Computed values

crystal & space group & case & method & maximum local spin moment [Bohr magnetons] \\
\hline
Mn₂SnS₆ (manganese tin sulfide) & C2/m & freestanding sheet, 2L & HSE & 3.461 \\